[r²SCAN+rVV10] regular Hf-O bond near the interface of monoclinic HfO2(001) on amorphous SiO2, 0.3 Å into the monoclinic HfO2 from interface 1, total charge 0, reaction: Hf-O + NH3 → Hf-NH2 + H-O (remark: one path at one site in one model; not checked against measurements): energy barrier from the initial state to the transition state = 2.24 eV, backward barrier = 0.74 eV, reaction energy ΔEr (EFS − EIS) = 1.49 eV
[r²SCAN+rVV10] Cu2O(100) with 5.6×10¹⁴ cm⁻² bridging OH (copper native oxide model), reaction O-H* + Hf(NMe2)4 → O-Hf(NMe2)3* + HNMe2 (Hf(NMe2)4 = tetrakis(dimethylamido)hafnium) at a full inhibitor layer of 3-hexyne (bound by hexyne + H* → C6H11*; 2.8 per nm²), 1.43 nm² of surface per supercell (remark: not checked against measurements): ETS − E(separated reactants) = 1.08 eV, activation energy from the adsorbed state = 1.67 eV, final-state energy with products adsorbed, relative to reactants at infinite separation = 0.97 eV, energy of the separated products relative to the separated reactants = 0.37 eV
[PBEsol ΔSCF on r²SCAN+rVV10 geometries] hydroxylated monoclinic HfO2(-111), with 2.3 terminal OH and 2.3 bridging OH per nm², P atom (bonded to 3 O and C) of intact adsorbed BuPO3H2, coverage 0.76 per nm² (remark: not checked against measurements; at best metastable, as a reacted form is lower): core-level P 2p3/2 binding-energy shift (relative to P bonded to 3 O and C in gaseous BuPO3H2) = -0.79 eV
[DFT (r2SCAN)] Mg on Ga's site with added H near the interface of amorphous Al2O3 on amorphous InGa3Zn2O8, 2.3 Å into the amorphous InGa3Zn2O8 from interface 1 (remark: one site in one model; not checked against measurements): ΔE of the passivation reaction with H2 molecules as reference, EF = midgap of a-InGa3Zn2O8 (ΔE < 0 exothermic) = -1.95 eV
[ωB97M-V//ωB97X-D3(BJ)] gas-phase reaction WO2(OH)⁻ → WO(OH) + O⁻ (remark: not checked against measurements): D(0 K) = 7.85 eV
[r²SCAN-D4/SMD//B3LYP-D4 with no outer waters] aqueous conversion of [Ag(C2H4NO2)(H2O)3] (distorted seesaw, singlet, ligand bound by 1 amine N) to [Ag(C2H4NO2)(H2O)] (T-shaped, singlet, ligand bound by 1 amine N and 1 carboxyl O), balanced by liquid water; ligand, in any protonation state: glycinate (remark: not checked against measurements): standard Gibbs free energy change at 25 °C = -8.8 kJ/mol
[CCSD(T)//ωB97X-D3(BJ)] gaseous TiCp(OH), name: (cyclopentadienyl)(hydroxo)titanium (remark: not checked against measurements): vertical IE = 6.24 eV, adiabatic ionisation energy = 6.11 eV
[ωB97M-V/SMD//B3LYP-D4] the aqueous cleavage of the Si-O bond of Si(OH)F2-OSiH3 (a cluster model of SiO2) by HF2⁻, 3 further explicit waters, etchant at 1 mol/L, associative path (remark: this method missed its lab check; in ωB97M-V/SMD it lies below a neighboring minimum, so is no barrier from that side): TS3 free energy referenced to the free reactants (H transfer, 25 °C) = 1.6 kJ/mol
[DFT (r2SCAN)] beta-Si3N4, rhodium in an interstitial position (Rh(i)), spin magnetic moments of 2 and 1 μB in charge states +1 and 0, respectively (remark: this method missed its lab check): transition level ε(+/0) measured from the VBM = 2.51 eV, transition level ε(+/0) measured down from the CBM = 2.47 eV
[optB88-vdW//r²SCAN+rVV10] amorphous Ta2O5 with 4.7 OH per nm², reaction [C2H5O]* + HfCl4 → Cl* + [C2H5O]HfCl3 at a full inhibitor layer of ethanol (bound by EtOH + OH* → C2H5O* + H2O; 4.7 per nm²), less one molecule per cell,, 1.27 nm² cell (remark: not checked against measurements; one patch of a glass that a learned potential made; the slab has a lower form): final-state energy with products adsorbed, relative to reactants at infinite separation = -1.40 eV, energy of the separated products relative to the separated reactants = 0.10 eV
[rev-vdW-DF2] reaction Ti(N(CH3)2)2(NH)* → Ti(N(CH3)2)2N* + H* on N/Ti-terminated TiN(100) (remark: this method missed its lab check): energy barrier for the surface reaction from the adsorbed initial state = 1.14 eV
[hybrid DFT (HSE06)] oxygen vacancy (V_O) close to the interface between amorphous Al2O3 and amorphous SiO2, within a-Al2O3, 4.1 Å beyond interface 2, first shell of 3 Al (remark: one site in one model; the carrier is trapped on other atoms nearby; this method missed its lab check): isotropic part of the 27Al hyperfine tensor at the atom with the largest spin, charge state +1 = 1422.0 MHz
[PBEsol (partly with r²SCAN force constants) + T-matrix and Boltzmann transport] rutile GeO2 in P42/mnm, F on O's site, charge +1, no free-carrier scattering, 1e20 defects/cm³ (remark: the same calculation in r2SCAN missed its lab check on dopants that give free carriers; the defect's scattering is probably a little low): average defect scattering rate of 1.5 THz phonons from the force-constant difference alone = 0.13 ns⁻¹, average defect scattering rate of 2 THz phonons from the force-constant difference alone = 0.45 ns⁻¹, average defect scattering rate of 3 THz phonons from the force-constant difference alone = 3.1 ns⁻¹, average defect scattering rate of 4 THz phonons from the force-constant difference alone = 15 ns⁻¹, average defect scattering rate of 6 THz phonons from the force-constant difference alone = 29 ns⁻¹, average defect scattering rate of 8 THz phonons from the force-constant difference alone = 41 ns⁻¹
[DFT (r2SCAN)] single interstitial Cu atom in a-Zr2Al2O7, in the 0 charge state, mean over the most stable site of each cell (remark: this method missed its lab check; a learned potential made the glass; charge or spin leaves the guest in some cells): NN distance around Cu = 1.90 Å
[DFT (r2SCAN)] non-crystalline In–Ga–Zn oxide with [In]:[Ga]:[Zn] = 5:1:3, Zn atom (bonded to 4 O; 3.99 Å from the defect) at an O vacancy holding one H (charge +1; as H on metal; the missing O was bonded to 3 In and 1 Zn; nearest metals In at 2.0 Å, In at 2.4 Å, In at 2.5 Å, Zn at 2.9 Å and In at 3.4 Å) (remark: such values missed their lab check; a learned potential made the glass; the structure isn't a minimum in HSE06; the sign means little, as η is near 1): QCC C_Q for Zn-67 = 21.1 MHz, electric field gradient asymmetry parameter = 0.98
[DFT (r2SCAN)] non-crystalline In–Ga–Zn oxide with [In]:[Ga]:[Zn] = 1:1:4, O atom (bonded to 1 In and 4 Zn; to 4 Zn without the defect; 3.32 Å from the defect) at an O vacancy (charge +2; the missing O was bonded to 2 Ga and 1 Zn; nearest metals Zn at 2.6 Å, Ga at 3.0 Å, Zn at 3.1 Å, Ga at 3.1 Å and In at 3.1 Å) (remark: not checked against measurements; a learned potential made the glass; includes a lasting rearrangement of the glass; without the cell's charged background, about 0.2 eV higher per unit of positive charge; with the core hole its sign may differ): initial-state O 1s core-level shift (CLS) from the mean O binding energy in the defect-free film = 0.25 eV, O 1s binding energy shift in the initial-state approximation, relative to the same atom without the defect = 0.24 eV